{"compound": "CuInTe2", "space_group": "I-42d", "system": "Ag substituting for Cu, 1 in 8", "method": "r2SCAN", "substitution energy [eV]": 0.04}
{"compound": "hexagonal Ni3In", "space_group": "P6_3/mmc", "system": "molybdenum on the nickel site, 1 in 18", "method": "HSE06", "remark": "doubtful", "substitution energy [eV]": 0.59}